Computed values

## bare Rh(111), reaction aniline → C6H6N* + H* (by C-H scission), 0.99 nm² cell
rev-vdW-DF2//r2SCAN+rVV10 results
remark: r2SCAN+rVV10 missed its lab check on barriers; its electronic state is in doubt; r2SCAN+rVV10's magnetism here may be an artefact
reaction barrier from the adsorbed state: 1.20 eV
transition-state energy relative to the separated reactants: -1.64 eV

## hexagonal 2H-WS2 (P63/mmc) with S sites 1.56% occupied by As (5.7×10²⁰ dopants/cm³), bulk layered crystal, periodic array of neutral dopants, at the undoped r2SCAN+rVV10 lattice, no spin-orbit coupling
HSE06 on r2SCAN+rVV10 geometries results
remark: this method missed its lab check
calculated change in the gap between the host-like VBM and CBM on doping: -0.098 eV

## clean InN(10-10), reaction Zn (adatom) + In (top layer) → Zn (top layer) + In (adatom) (incorporation of an adatom), 1.61 nm² cell
r2SCAN+rVV10 results
Bader charge of the Zn atom (as an adatom): 0.38 e
Bader charge of the Zn atom (in the top layer): 1.04 e

## molybdenum disilicide (MoSi2) (space group I4/mmm), migration of the Cu interstitial
DFT-r2SCAN results
remark: not checked against measurements; may not be converged with the cell's size
transition-state solution energy of Cu, highest saddle, vs. elemental bulk Cu: 6.49 eV

## amorphous InGaZnO4 (cooled at 270 K/ps), O atom (bonded to 3 Ga at 1.87 to 1.89 Å), defect-free, quenched sample 5
DFT-r2SCAN results
remark: such values missed their lab check; a learned potential made the glass
¹⁷O NMR quadrupolar coupling parameter C_Q: 5.04 MHz
η_Q: 0.36

## monoclinic (P21/c) ZrO2 with Al on 3.12% of the cation sites and F on 1.56% of the anion sites, stress-free, one quasi-random Zr31AlO63F cell
DFT-HSE06 results
remark: not checked against measurements
calculated E_gap (counting any defect levels): 5.34 eV

## CH3CHC(O)CCHC on Mo(110)
rev-vdW-DF2 results
net adsorbate charge (Bader partitioning of the electron density): -2.12 e
work function change upon adsorption at one adsorbate per 1.12 nm²: -0.37 eV
highest harmonic vibrational frequency of the adsorbate: 3013 cm-1

## amorphous indium gallium zinc oxide with an atomic ratio of In:Ga:Zn = 3:1:2, O atom (bonded to 4 In at 2.08 to 2.23 Å), defect-free, quenched sample 2
DFT-r2SCAN results
remark: such values missed their lab check; a learned potential made the glass
¹⁷O NMR quadrupolar coupling parameter C_Q: 1.13 MHz
η_Q: 0.52

## amorphous indium gallium zinc oxide with an atomic ratio of In:Ga:Zn = 10:1:1, 13 O atoms (those within 4 Å of the defect) at an O vacancy (charge 0; the missing O was bonded to 3 In; nearest metals In at 1.7 Å, In at 2.1 Å, In at 2.1 Å, In at 3.1 Å and In at 3.6 Å)
DFT-r2SCAN results
remark: not checked against measurements; a learned potential made the glass
mean initial-state ΔE_B(O 1s) relative to the same atoms with no defect: 0.11 eV

## slab model of the orthorhombic Pca21 ZrO2 (010) surface (free-standing, 7 cation layers), polar axis c, bare
r2SCAN+rVV10 results
remark: not checked against measurements
layer-averaged bond length for cation layer 1 (layer 1 at the face with the higher vacuum level): 2.072 angstrom
layer-averaged bond length for cation layer 2 (layer 1 at the face with the higher vacuum level): 2.139 angstrom
layer-averaged bond length for cation layer 3 (layer 1 at the face with the higher vacuum level): 2.129 angstrom
layer-averaged bond length for cation layer 4 (layer 1 at the face with the higher vacuum level): 2.148 angstrom
layer-averaged bond length for cation layer 5 (layer 1 at the face with the higher vacuum level): 2.153 angstrom
layer-averaged bond length for cation layer 6 (layer 1 at the face with the higher vacuum level): 2.146 angstrom

## amorphous HfO2 with 6.7 OH/nm², bis(ethylcyclopentadienyl)ruthenium adsorbed on a full inhibitor layer of (dimethylamino)trimethylsilane (bound by SiMe3(NMe2) + H* → SiC3H9* + C2H7N; 2.5 per nm²), less one molecule per cell,, 1.19 nm² cell
ωB97M-V//r2SCAN+rVV10 results
remark: not checked against measurements; one patch of a glass that a learned potential made
non-dissociative adsorption energy (negative if bound): -1.22 eV

## elementary step SiClN(C(CH3)(NCH3))(CH3)* → SiN(C(CH3)(NCH3))(CH3)* + Cl* on NiSi(111) with mixed Ni/Si termination
rev-vdW-DF2 results
remark: the surface itself rearranges
Si-Cl bond length in the transition state (breaking bond): 2.51 angstrom
ν_imag of the transition state (magnitude, slab frozen): 66 cm-1
net Bader charge of the adsorbate at the transition state: -0.58 e
ΔE_ZPE‡ for the forward reaction: 0.04 eV

## the Σ51 (117)[1-10] symmetric tilt grain boundary in diamond-cubic Si
DFT-r2SCAN results
remark: may depend on the cell's size
r_void,max (void center to nearest nucleus): 2.98 angstrom

## the gas-phase reaction SbEtCl2 → SbCl2 + Et
PBE0-D3(BJ) results
BDE_298: 229.0 kJ/mol
molar reaction entropy Δ_rS_m at 298 K and 1 bar: 188 J/(mol K)

## Si vacancy on Si-terminated fluorite CoSi2(111), ideal cut, lowest-energy termination
DFT-PBEsol results
remark: not checked against measurements; this ideal face wouldn't be stable in equilibrium
effective formation energy for the stoichiometric composition of the bulk at 300 °C, relative to that bulk: 1.46 eV

## polar orthorhombic (Pca21) ZrO2 with Gd on 6.25% of the cation sites and compensating vacancies on 1.56% of the O sites, stress-free, one quasi-random Zr30Gd2O63 cell
DFT (LDA) results
mean static dielectric constant at fixed strain: 27.6
ε_aa(0) at fixed strain, a being the long axis: 21.3
low-frequency dielectric constant along [010], clamped cell: 27.0
static dielectric constant along the polar c axis at fixed strain: 34.6

## titanium disilicide (TiSi2) (space group Cmcm), Ti randomly substituted for Si, 12.1 per 100 lattice sites, or 18% of the Si sites
r2SCAN on PBEsol geometries results
remark: a cell changed shape, which a film might not allow
DOS at E_F: 0.50 states/(eV atom)

## pristine α-Al2O3(0001), ligand transfer O* + NbCl5 → O-NbCl4* + Cl*, which hands Cl to a top Al atom (originally bonded to 3 O), 1.37 nm² cell
r2SCAN+rVV10 results
remark: not checked against measurements; a higher saddle may lie on the way
energy barrier from the adsorbed state: 0.09 eV
transition-state energy relative to the separated reactants: -2.92 eV
reverse activation energy: 0.59 eV
maximum energy climb along the reaction path, from any state to a later one: 0.09 eV

## gaseous butanethiol (BuSH), C atom (bonded to 2 H and 2 C; the higher in binding energy of 2 such), isolated molecule
HSE06 ΔSCF on r2SCAN+rVV10 geometries results
C 1s XPS binding energy on the vacuum scale with single-line experimental calibration: 290.71 eV
C 1s binding energy shift relative to C bonded to 4 H in gas-phase CH4: -0.13 eV

## reaction Si(CH3)3(N(C(CH3)(NCH3))(CH3))* → Me-amd* + Si(CH3)3* on Cu(111), Me-amd: N,N'-dimethylacetamidinate
harmonic transition-state theory on rev-vdW-DF2 results
remark: this method missed its lab check on barriers
log10 of the forward rate constant in s⁻¹ at 200 °C: -1.8
log10 of the forward rate constant in s⁻¹ at 300 °C: 0.5
log10 of the forward rate constant in s⁻¹ at 400 °C: 2.2
log10 of the reverse rate constant in s⁻¹ at 300 °C, per site at unit coverages: -0.7
log₁₀ of the surface reaction probability per collision from the gas phase at 300 °C: -10.7

## gaseous SnCl(NH2)3, name: triamidochlorotin
r2SCAN-D4//ωB97X-D3(BJ) results
remark: not checked against measurements
vertical ionization energy: 9.15 eV
adiabatic ionization energy: 8.66 eV
adiabatic electron affinity: 0.98 eV
VDE of the anion: 2.23 eV

## gas-phase dissociative electron attachment e⁻ + AlH(OEt) → AlH⁻ + OEt
B2GP-PLYP-D3(BJ)//ωB97X-D3(BJ) results
remark: not checked against measurements; a structure keeps a stray imaginary mode
thermodynamic threshold (T = 0 K): 3.38 eV

## Ti-substituted wurtzite Zn0.67Mg0.33O (cation-site fraction 2.08%) with compensating cation vacancies (cation-site fraction 2.08%), stress-free, one quasi-random Zn30Mg16TiO48 cell
r2SCAN+rVV10 results
remark: not checked against measurements
thickness-extensional coupling factor squared, k_t²: 14.7 %

## Sc-substituted wurtzite AlN (25% cation-site substitution), (0001) film at -1% biaxial strain, one quasi-random Al36Sc12N48 cell
HSE06 on r2SCAN+rVV10 geometries results
remark: this method missed its lab check
calculated E_gap (counting any defect levels): 4.99 eV

## 4H-SiC (space group P63mc), interstitial F next to interstitial F, 4H polytype, charge -1, spin 1/2, about Cs symmetry, nucleus: Si with 4 C at 1.85 to 1.89 Å, 4.36 Å from the atom with the most spin, mean of 2 alike
r2SCAN on HSE06 geometries results
remark: this charge is never the stable one; the isotropic part lacks core polarization
²⁹Si Fermi contact term: -19.6 MHz
b(²⁹Si) (A∥ = a + 2b): -2.29 MHz

## wurtzite zinc oxide, Zn vacancy defect, charge +1, spin 3/2, about C3v symmetry, nucleus: Zn with 4 O at 1.96 to 1.98 Å, 3.58 Å from the atom with the most spin, mean of 3 alike
r2SCAN on HSE06 geometries results
⁶⁷Zn electric quadrupole coupling e²qQ/h: -1.04 MHz
Voronoi spin population of the atom: 0.002 electrons

## amorphous SiO2 with 4.1 OH per nm², carrying the product of O-H* + Mo(PhEt)2 → O-Mo(PhEt)(PhEt·H)*, reaction Mo(PhEt)(PhEt·H)* + H2 → Mo(PhEt·H)(H2)* + PhEt (with the co-reactant's H-H bond parted), 1.45 nm² cell, gas at 10 Pa
transition-state theory on rev-vdW-DF2//r2SCAN+rVV10 results
remark: not checked against measurements; a lower path may exist; one patch of a glass that a learned potential made; the precursor's own reaction is doubtful; the slab has a lower form; with estimated vibrations
log10(k/s⁻¹) from the adsorbed state at 250 °C: 0.3

## reaction Ti(N(CH3)2)2(C2H4)Cl* → Ti(N(CH3)2)2Cl* + C2H4* on Al-terminated γ-TiAl(110)
rev-vdW-DF2 results
remark: this method puts whole depositions too far uphill
reaction energy for separately adsorbed reactants and products: 0.03 eV

## subsurface interstitial H under the Pt(111) surface, 2.1 H atoms/nm², most stable site 2.15 to 4.3 Å deep
rev-vdW-DF2 results
ν_min(H) (lowest of 3 modes, fixed host): 600 cm-1
vibrational wavenumber of H in the frozen host (intermediate mode of three): 839 cm-1
frequency ν of the stiffest of the three localized H modes with the host held fixed: 872 cm-1

## beta-silicon nitride, Si-on-N antisite paired with O at an interstitial site, charge 0, spin 1/2, on the N site with 3 Si at a mean 1.74 Å, about C1 symmetry, nucleus: N with 3 Si at 1.69 to 1.75 Å, 2.9 Å from the atom with the most spin
DD-PBE0 on HSE06 geometries results
remark: this charge is never the stable one
isotropic part of the nitrogen-14 hyperfine tensor: 9.79 MHz
nitrogen-14 anisotropic hyperfine parameter (A∥ − a)/2: 2.12 MHz
e²Qq/h (¹⁴N): -1.80 MHz
Voronoi spin population of the atom: 0.048 electrons

## N on O's site near the interface of amorphous Al2O3 on bixbyite In2O3(001), 7.2 Å into the bixbyite In2O3 from interface 1
DFT-r2SCAN results
remark: one site in one model; a metastable level in HSE06; the same calculation in HSE06 missed its lab check
+2/+1 ionization level above the VBM of bixbyite In2O3: 0.93 eV
+1/0 ionization level above the VBM of bixbyite In2O3: 0.52 eV

## gas-phase ion-pair formation e⁻ + InMe(OH) → InMe⁺ + OH⁻ + e⁻
r2SCAN-D4//ωB97X-D3(BJ) results
remark: not checked against measurements
thermodynamic threshold (T = 0 K): 8.23 eV